Calculated properties

Calculations on a neutral missing Al atom (site 2 of 2) in Al6GaP7 in R3 (28-atom supercell) with r²SCAN yield a net spin magnetization integrated over the cell of 3.001 μ_B and a max. atomic spin moment m_s of 0.296 μ_B.
With HSE, we obtain for InLa3NiS7 in P63 a net spin magnetization integrated over the cell of 4 μ_B and a max. atomic spin moment m_s of 1.556 μ_B.
Calculations on a Fe atom occupying a Sn lattice site in Ag2ZnSnS4 (silver zinc tin sulfide) in I-42m (1 out of 4) with r2SCAN+rVV10 yield a net spin magnetization integrated over the cell of 4.002 μ_B and a max. atomic spin moment m_s of 3.566 μ_B.
Calculations on a neutral O interstitial in K4ThO4 in C2/m (27-atom cell) with GGA-PBEsol yield a net spin magnetization integrated over the cell of 2 μ_B and a max. atomic spin moment m_s of 0.549 μ_B.
Calculations on a Cl atom occupying a S lattice site in Ag3SSe3V in R3m (1 out of 4) with M08-SO yield a net spin magnetization integrated over the cell of 1 μ_B and a max. atomic spin moment m_s of 1.552 μ_B.
Calculations on a Ru atom occupying a Zn lattice site in chalcopyrite-type zinc silicon phosphide (x_Ru = 6.25%) with PBEsol+SOC yield a net spin magnetization integrated over the cell of 1.996 μ_B, a max. atomic spin moment m_s of 0.778 μ_B and a maximum absolute m_orb over all atomic sites of 0.016 μ_B.
With GGA-PBEsol, we obtain for a Ti atom occupying an In lattice site (site 2 of 3) in ordered In0.375Ga0.625P0.875Sb0.125 in Pm (1 out of 6) (remark: doubtful: the moment doesn't fit the electron count, so bands are partly filled on this k-mesh) a net spin magnetization integrated over the cell of 0.776 μ_B and a max. atomic spin moment m_s of 0.514 μ_B.
Calculations on a neutral missing Ag atom in AgBeO4V in I-4 (35-atom supercell) with DSH yield a net spin magnetization integrated over the cell of 1 μ_B and a max. atomic spin moment m_s of 0.144 μ_B.
Calculations on a Ta atom occupying a Mg lattice site in wurtzite-stannite Cu2MgS4Si (1 out of 4) with GGA-PBEsol yield a net spin magnetization integrated over the cell of 1 μ_B and a max. atomic spin moment m_s of 0.453 μ_B.
Calculations on a B atom occupying a Ge lattice site in clinoenstatite-type magnesium metagermanate (x_B = 12.5%) with MS0 yield a net spin magnetization integrated over the cell of 1 μ_B and a max. atomic spin moment m_s of 0.687 μ_B.
With r2SCAN+rVV10, we obtain for a neutral Sr antisite on the Si site in SrSiO3 (strontium metasilicate) in Pm-3m (40-atom supercell) (remark: doubtful) a net spin magnetization integrated over the cell of 1.997 μ_B.
With WC, we obtain for a neutral Li vacancy in tavorite LiFeSO4F in P-1 (32-atom cell) (remark: doubtful) a net spin magnetization integrated over the cell of 0.055 μ_B and a max. atomic spin moment m_s of 3.722 μ_B.
With GGA-PBEsol, we obtain for a neutral Mn antisite on the Mg site (next to 10 Mg and 2 Mn) in BiMg14Mn in P-6m2 (32-atom supercell) (remark: doubtful) a net spin magnetization integrated over the cell of 10.16 μ_B.
With GGA-PBEsol, we obtain for a Ga atom occupying a W lattice site in Ba3O9W2 in R-3c (1 out of 4) a net spin magnetization integrated over the cell of 3 μ_B and a max. atomic spin moment m_s of 0.484 μ_B.
Calculations on a Hf atom occupying a Ti lattice site in CuTe4Ti2 in I41/amd (1 out of 8) with HSE12s (remark: doubtful: the cells may be in different spin or electronic states, so their differences needn't come from the stated change) yield a net spin magnetization integrated over the cell of 4.774 μ_B and a max. atomic spin moment m_s of 0.978 μ_B.
Calculations on Co substituting for Pd in V2Pd in Fd-3m (1 in 8) with GAM (remark: doubtful) yield a net spin magnetization integrated over the cell of 2.974 μ_B.
With GGA-PBEsol, we obtain for a Mo atom occupying a Sn lattice site in NaCl-type tin selenide (1 out of 16) (remark: doubtful: the moment doesn't fit the electron count, so bands are partly filled on this k-mesh) a net spin magnetization integrated over the cell of 2.774 μ_B and a max. atomic spin moment m_s of 1.958 μ_B.
Calculations on a neutral missing I atom (site 3 of 3) in ordered Na0.8Li0.2I in Immm (50-atom supercell) with optPBE-vdW yield a net spin magnetization integrated over the cell of 1.001 μ_B and a max. atomic spin moment m_s of 0.011 μ_B.
Calculations on Ni substituting for P in Zn2PN3 in Cmc21 (12.5% Ni) with LDA yield a net spin magnetization integrated over the cell of 1 μ_B and a max. atomic spin moment m_s of 0.481 μ_B.
Calculations on Pd substituting for V in scheelite-type ScVO4 in I41/a (1 in 4) with GAM yield a net spin magnetization integrated over the cell of 0.999 μ_B and a max. atomic spin moment m_s of 0.228 μ_B.
With MS0, we obtain for a Ta atom occupying a Cr lattice site in CrKLiO4 in I-4 (1 out of 4) a net spin magnetization integrated over the cell of 1.001 μ_B.
With AK13, we obtain for Rh substituting for Zr in ZrO2 in P42/nmc (1 in 16) a net spin magnetization integrated over the cell of 0.999 μ_B and a max. atomic spin moment m_s of 0.707 μ_B.
Calculations on a W atom occupying a Pu lattice site in Na3O4Pu in Fmmm (1 out of 4) with GGA-PBEsol yield a net spin magnetization integrated over the cell of 10 μ_B and a max. atomic spin moment m_s of 2.926 μ_B.
Calculations on a Co atom occupying a Ni lattice site (site 1 of 2) in BaNi4O8 in R-3m (x_Co = 25%) with HSE12s yield a net spin magnetization integrated over the cell of 1 μ_B and a max. atomic spin moment m_s of 0.915 μ_B.
With r²SCAN, we obtain for neutral H at an interstitial site in Cl6MnNi in P-31m (24-atom supercell) a net spin magnetization integrated over the cell of 16 μ_B and a max. atomic spin moment m_s of 3.662 μ_B.
Calculations on a Si atom occupying a Sb lattice site (7-fold site) in BaHSb in P1 (1 out of 12) with GGA-PBEsol (remark: doubtful) yield a net spin magnetization integrated over the cell of 0.493 μ_B and a max. atomic spin moment m_s of 0.134 μ_B.
With r²SCAN, we obtain for a Pb atom occupying an Al lattice site in Ag2AlBO4 in I-4 (1 out of 4) a net spin magnetization integrated over the cell of 0.926 μ_B and a max. atomic spin moment m_s of 0.118 μ_B.
Calculations on a W atom occupying an As lattice site (6-fold site) in alpha-arsenic telluride (1 out of 12) with r²SCAN yield a net spin magnetization integrated over the cell of 3 μ_B and a max. atomic spin moment m_s of 1.904 μ_B.
Calculations on Cd substituting for Tl (site 2 of 2) in SrTl2SnCl6 in R3 (1 in 8) with GGA-PBEsol yield a net spin magnetization integrated over the cell of 1 μ_B and a max. atomic spin moment m_s of 0.419 μ_B.
Calculations on InLa3NiS6Sb in P1 (intermediate defect pair) with SOGGA (remark: not the ground state) yield a net spin magnetization integrated over the cell of 4 μ_B and a max. atomic spin moment m_s of 1.110 μ_B.
Calculations on a neutral Y antisite on the K site (site 1 of 2) in K2S4SbY in P2/m (32-atom supercell) with r²SCAN (remark: doubtful: the moment doesn't fit the electron count, so bands are partly filled on this k-mesh) yield a net spin magnetization integrated over the cell of 0.667 μ_B and a max. atomic spin moment m_s of 0.241 μ_B.
With LDA, we obtain for a Cl atom occupying an O lattice site (site 2 of 3) in CsO8P2Ta in C2/m (1 out of 24) (remark: doubtful: the moment doesn't fit the electron count, so bands are partly filled on this k-mesh) a net spin magnetization integrated over the cell of 0.782 μ_B and a max. atomic spin moment m_s of 0.215 μ_B.